Simulation summary

An O atom (neighbours In at 2.02 Å (which has 4 O), In at 2.10 Å (6 O), In at 2.24 Å (4 O); 3.09 Å from the defect) at an O vacancy holding one H (charge 0; as H on metal; the missing O was bonded to 1 In, 1 Ga and 1 Zn; nearest metals Ga at 1.6 Å, In at 1.8 Å, Ga at 2.6 Å, Ga at 3.5 Å and Ga at 3.6 Å) in amorphous InGaZnO4 was studied in HSE06 on r2SCAN geometries (remark: not checked against measurements; a learned potential made the glass; the structure isn't a minimum in HSE06; this form is never the stable one in HSE06), where its isotropic ¹⁷O hyperfine coupling equals -61.9 MHz, its principal ¹⁷O hyperfine value (smallest in size) equals -51.0 MHz, its principal ¹⁷O hyperfine value (middle in size) equals -51.3 MHz and its principal ¹⁷O hyperfine value (largest in size) equals -83.5 MHz.

Within r2SCAN+rVV10//rev-vdW-DF2, the conversion of MoF5(g) + 5/4 SiH4(g) into Mo(s) + 5/4 SiF4(g) + 5/2 H2(g) (remark: this method missed its lab check, putting depositions too far uphill) is found to have an electronic reaction energy of -6.07 eV, a reaction free energy with each gas at 1 bar (200 °C) of -6.59 eV, a reaction free energy with each gas at 1 bar (300 °C) of -6.69 eV and a reaction free energy with each gas at 1 bar (400 °C) of -6.79 eV.

CH3C(CH)CH* → CH3CCH* + CH* on Si-terminated Mo3Si(110) was studied in rev-vdW-DF2 (remark: this method missed its lab check), where its activation barrier from the adsorbed reactant equals 1.07 eV.

Within ωB97M-V//ωB97X-D3(BJ), the electron-impact fragmentation of SnHCl2 gas into a rearranged SnHCl⁺ cation and the atomic anion Cl⁻ (remark: not checked against measurements) is found to have a thermochemical threshold energy at 0 K of 7.35 eV.

The reaction MoO2Cl2 → MoO2Cl2* (between the inhibitors) at a full inhibitor layer of pyridine (bound by pyridine → C5H4N* + H*; 3.8 per nm²) on bare C54-TiSi2(001) (1.57 nm² cell) was studied in rev-vdW-DF2//r2SCAN+rVV10 (remark: not checked against measurements; a lower path may exist; the adsorbed precursor is ionized, so this holds only at about one per cell; the slab has a lower form; the top may be a constrained point on the way into the layer), where its activation barrier (from the adsorbed state) equals 0.23 eV.

Within r2SCAN ΔSCF, an N atom (bonded to 5 Ti at 2.04 to 2.18 Å and 1 Hf at 2.68 Å; in the electrode's outer plane) in a stack of metal-insulator-metal stack of monoclinic (010) HfO2 with (001) TiN electrodes (remark: atoms' shifts narrowly missed their lab check; one small model of the interface; the stack has a lower, rebuilt form) is found to have a core-level N 1s binding energy (from the Fermi level, calibrated to one measured line) of 396.92 eV and a core-level N 1s binding-energy shift (relative to the mean line inside the electrode) of -0.11 eV.

A Ga atom (bonded to 5 O at 1.82 to 2.18 Å) in amorphous In-Ga oxide (In:Ga = 1:5) (defect-free, quenched sample 2) was studied in LAK on r2SCAN geometries (remark: such values missed their lab check; a learned potential made the glass; the sign means little, as η is near 1), where its quadrupole coupling C_Q of ⁷¹Ga equals 21.4 MHz.

Within LAK ΔSCF on r2SCAN geometries, a hydroxyl's O at an O vacancy holding two H (charge +2) in In-Ga-Zn oxide (amorphous, 1:2:1 metal atomic ratio) (remark: a learned potential made the glass; without the cell's charged background, about 0.2 eV higher per unit of positive charge; some sites include a lasting rearrangement of the glass) is found to have a core-level O 1s binding-energy shift (relative to its element's mean in the defect-free film, mean over 4 sites) of 1.52 eV, a core-level O 1s binding-energy shift (relative to its element's mean in the defect-free film, lowest of 4 sites) of 0.98 eV and a core-level O 1s binding-energy shift (relative to its element's mean in the defect-free film, highest of 4 sites) of 2.23 eV.

Within rev-vdW-DF2, pseudomorphic Fe on bare TiN(100) (remark: the same calculation in r2SCAN+rVV10 missed its lab check on wetting) is found to have an energy per atom to add monolayer 1 from the unstrained bulk metal (negative if it wets) of 1.34 eV, an energy per atom to add monolayer 2 from the unstrained bulk metal of -0.51 eV, an energy per atom to add monolayer 3 from the unstrained bulk metal of 0.20 eV, a change in surface energy from the first monolayer, against the bulk metal of 2.41 J/m² and a binding energy per atom of the first monolayer against free atoms (positive if bound) of 3.69 eV.

Within transition-state theory on r2SCAN+rVV10, the reaction Ru(C6H6)(chd) → C12H13Ru* + H* (by C-H scission; Ru(C6H6)(chd) = (benzene)(1,3-cyclohexadiene)ruthenium) on bare Ru(0001) (1.01 nm² cell, gas at 10 Pa) (remark: this method missed its lab check on sticking probabilities; crowded by its periodic images; the adsorbed molecule has a nearly broken bond) is found to have a Arrhenius activation energy of the reaction from the adsorbed state (250 °C) of 0.81 eV, a log10 of the prefactor of the reaction from the adsorbed state in s⁻¹ (250 °C) of 14.8 and a log10 of the rate constant of the reaction from the adsorbed state in s⁻¹ (250 °C) of 6.9.

Within optB88-vdW//rev-vdW-DF2, the overall reaction RhH(PF3)4 (g) + AlH(CH3)2 (g) → RhAl (s) + 4PF3 (g) + 2CH4 (g) (remark: this method missed its lab check, putting depositions too far uphill) is found to have an electronic reaction energy of -1.92 eV, a reaction free energy with each gas at 1 bar (200 °C) of -4.51 eV, a reaction free energy with each gas at 1 bar (300 °C) of -5.03 eV and a reaction free energy with each gas at 1 bar (400 °C) of -5.53 eV.

β-ZrF4(100) with one additional formula unit of ZrF4 (1.54 nm² cell) was studied in r2SCAN+rVV10, where its highest occupied level of the slab (relative to vacuum) equals -10.55 eV and its lowest unoccupied level of the slab (relative to vacuum) equals -5.33 eV.

Within DFT (PBEsol), Al-doped rutile TiO2 with 2 Al replacing Ti and 1 O vacancy per 16 formula units (lowest arrangement found, (101) film clamped to the lattice of SnO2, space group P1, the ideal rutile cell's axes) (remark: not checked against measurements; the rutile cell can't hold a distortion that may lower it; for one orientation of the dopants; undoped rutile TiO2 comes out much too soft; includes local shifts around the defects) is found to have a mean polar displacement of Ti along a of 0.040 Å, a mean polar displacement of Ti along b of 0.037 Å and a mean polar displacement of Ti along c of 0.073 Å.

Within HSE06+rVV10 on r2SCAN+rVV10 geometries, single Fe atom on freestanding 1T-HfSe2 monolayer with two Se vacancies at nearest sites on opposite faces (remark: the same calculation in r2SCAN+rVV10 missed its lab check; the empty opening is metastable) is found to have a binding energy (at its deepest site, against the free atom, positive if bound) of 3.39 eV, an energy relative to the free atom (at the transition state for passing through) of -2.25 eV, an energy relative to an adatom on the pristine sheet (at its deepest site) of -0.84 eV and an energy relative to an adatom on the pristine sheet (at the transition state for passing through) of 0.30 eV.

An N atom (in C3H9AlNO; bonded to 2 H and Al) of the adsorbed product of the step N-AlMe(OiPr)* + NH3 → N-Al(NH2)(OiPr)* + CH4 (earlier: AlMe2(OiPr) monomer binds at N-H and loses Me as CH4) on β-Si3N4 (0001) facet functionalized with NH2 at 6.0/nm² and NH at 6.0/nm² (coverage 0.67 per nm²) was studied in HSE06 ΔSCF on r2SCAN+rVV10 geometries (remark: its lab check passed, but had no case like this; the product may have lower forms), where its core-level N 1s binding energy (from the vacuum level of the adsorbate-free surface, calibrated to one measured line) equals 401.48 eV and its core-level N 1s binding-energy shift (relative to the substrate's own line) equals 1.04 eV.

Within hybrid DFT (HSE06), Sn3Zr5S (space group #193) (r2SCAN structure) is found to have a mean Fermi velocity of 4.46 ×10⁵ m/s.